Computed values

Calculations on an O vacancy with 2 N in place of 2 O beside it near the interface of Al2SiO5 on GaN(0001) (0.8 Å into the amorphous Al2SiO5 from interface 1, the Ga face, (0001), of GaN against Al2SiO5) with TASK (remark: one site in one model; involves a charge at which two N have bonded as N2 or its anion; the defect moves or rebonds away from this site; includes a wider rearrangement of the stack; an unsure charge correction; the same calculation in HSE06 missed its lab check) yield a thermodynamic charge-state transition energy (+4/+3) from the valence band top of GaN of 0.40 eV.
With LDA, we obtain for Ga/Lu co-doped rocksalt AlN with 12.5% Ga and 12.5% Lu on the cation sites (fully relaxed Al36Ga6Lu6N48 supercell, one special quasi-random structure) (remark: the same calculation in r2SCAN+rVV10 missed its lab check) an energy relative to the wurtzite phase of 269.6 meV per formula unit.
Calculations on the insertion channel of the gas-phase SiF2 + YCl3 reaction leading to Y(SiClF2)Cl2 with r2SCAN-D4//ωB97X-D3(BJ) (remark: the same calculation in ωB97M-V missed its lab check on activation energies) yield an enthalpic barrier at 298 K from infinitely separated reactants along the singlet reaction path of -39.4 kJ/mol.
Calculations on anatase TiO2 co-doped with 1 B and 1 Ta on Ti sites per 16 formula units (energetically preferred among sampled configurations, mechanically free, P1 structure, axes a ≤ b of the anatase parent cell) with LDA (remark: not checked against measurements) yield a unit cell parameter a of 3.753 angstrom, a b of 3.756 angstrom, a c of 9.429 angstrom, a formula-unit volume of 33.22 Å3 and a largest absolute difference between a cell angle and 90° of 0.7 °.
Calculations on an O atom (bonded to 3 In and 1 Zn at 2.10 to 2.24 Å) in amorphous In-Ga-Zn oxide (In:Ga:Zn = 3:1:1) (defect-free, quenched sample 5) with r2SCAN with semicore states (remark: such values missed their lab check; a learned potential made the glass) yield a ¹⁷O quadrupolar coupling constant C_Q of -1.88 MHz.
Calculations on the aqueous conversion of [Sc(C2HO4)(H2O)5]²⁺ (capped trigonal prismatic, singlet, ligand bound by 2 carboxyl O, protonated at carboxyl O) to [Sc(C2HO4)(H2O)6]²⁺ (square antiprismatic, singlet, ligand bound by 2 carboxyl O, protonated at carboxyl O) (balanced by liquid water; ligand, in any protonation state: oxalate) with ωB97M-V/SMD//B3LYP-D4 with 12 explicit outer waters and a learned potential's vibrations (remark: not checked against measurements; unsure by about 10 kJ/mol) yield a ΔG°(25 °C) of 2.0 kJ/mol.
With r2SCAN+rVV10, we obtain for the etch step (*Ge)2(*GeBr)GeBr + HF(g) → (*Ge)2(*GeBr)GeF + HBr(g) (HF replacing Br) on Ge(100)-(2×1):Br with one Br per dimer atom (1.28 nm² supercell) an interatomic distance between the newly bonded Ge and F atoms in the product of 1.75 angstrom.
With HSE06, we obtain for the W_Hf–Sc_Hf center in monoclinic hafnium dioxide (No. 14) (+2 charge state, S = 1/2, symmetry close to C1) a sum of Hf atomic spin populations of -0.03 electrons, a sum of O atomic spin populations of 1.04 electrons, a sum of Sc atomic spin populations of -0.01 electrons and a sum of W atomic spin populations of 0.00 electrons.
Calculations on the reaction Si2H6* → 2 SiH3* on Si-terminated tetragonal MoSi2(112) precovered with 6.5 Br per nm² (1.24 nm² surface supercell) with RPBE//rev-vdW-DF2 (remark: the surface itself rearranges; the layer rearranges into a higher form than its reference, and a lower one may exist; the layer has a lower arrangement that the search missed; DFT didn't follow the whole path) yield a reverse barrier height, E_b,rev, from products at infinite separation on the surface of 1.59 eV.
Calculations on the Sn_Ga–C_O center in β-gallia (charge 0, spin 1/2, on the Ga site with 6 O at a mean 2.00 Å and the O site with 3 Ga at a mean 1.87 Å, about Cs symmetry, nucleus: Sn with 1 C at 2.01 Å and 5 O at 2.05 to 2.18 Å, part of the defect, 2.01 Å from the atom with the most spin) with DD-PBE0 on HSE06 geometries (remark: this charge is never the stable one) yield a Voronoi spin population of the atom of 0.008 electrons.
With r²SCAN, we obtain for polar orthorhombic (Pca21) ZrO2 with Ba on 3.12% of the cation sites and Ta on 6.25% of the cation sites (stress-free, one quasi-random Zr29Ta2BaO64 cell, uniform polarization reversal with oxygen crossing the cation planes, through Pbcm) (remark: not checked against measurements) a ΔE_sw (switching barrier) of 127.9 meV per formula unit, an energy offset of the reversed-polarization state from the starting state, without dopant migration of -0.2 meV per formula unit and a half the switched polarization along c of 67.8 μC/cm2.
With LDA, we obtain for Mg/Ta co-doped rocksalt GaN with 8.33% Mg and 4.17% Ta on the cation sites (fully relaxed Ga42Mg4Ta2N48 supercell, one special quasi-random structure) (remark: not checked against measurements) an a lattice parameter of 4.206 angstrom.
Calculations on initially bare Ir(100), after adsorbing 10.2 I per nm² (1.18 nm² cell) with r2SCAN+rVV10 (remark: a rebuilt layer, which a real surface needn't reach; from a provisional projection) yield a ⟨ICOHP⟩ of intact Ir–Ir back bonds, before modification, surface Ir sites taking up 1 added I of -1.62 eV and a final-state average ICOHP of the unbroken back bonds to Ir of surface Ir atoms having 1 added I neighbors of -1.57 eV.
Calculations on H atom transfer from adsorbed CH2NH2 to the Al-terminated Ni2Al3(10-11) surface, leaving CHNH2* with r2SCAN+rVV10//rev-vdW-DF2 (remark: the same calculation in rev-vdW-DF2 missed its lab check) yield a transition-state energy relative to the adsorbed reactant of 1.74 eV.
Calculations on O2* dissociation to 2 O* on CO/Ru(0001) at a coverage of 5.9 CO/nm² (1.02 nm² surface supercell) with harmonic transition-state theory on rev-vdW-DF2 (remark: this method missed its lab check on clean surfaces' barriers; an adsorbed state may be short-lived; no saddle, as the path falls straight to the products) yield a log10 of the rate constant of the forward reaction in s⁻¹ at 200 °C of 12.0, a log10 of the rate constant of the forward reaction in s⁻¹ at 300 °C of 12.1 and a log10 of the rate constant of the forward reaction in s⁻¹ at 400 °C of 12.2.
Calculations on the Va_O–N_O center in bixbyite indium sesquioxide (No. 206) (μ_tot(q = +2) = 1 μB, μ_tot(q = +1) = 0 μB, q = +1 in a metastable atomic configuration) with HSE06 + one-dimensional multiphonon theory (remark: one charge is never the lowest (negative U); depends on where the coupling is taken; such values missed their lab check badly, and real capture can be far faster) yield a direct non-radiative multiphonon capture cross-section for electrons at 300 K, defect initially in charge state +2 of 2.7e-14 cm², a direct non-radiative multiphonon capture cross-section for electrons at 150 K, defect initially in charge state +2 of 3.6e-14 cm², a direct non-radiative multiphonon capture cross-section for electrons at 450 K, defect initially in charge state +2 of 2.3e-14 cm², a C_n (300 K, direct multiphonon capture, defect charge q = +2 before capture) of 6.8e-07 cm³/s and an activation energy of the electron capture cross-section near 300 K, charge state +2 of -0.01 eV.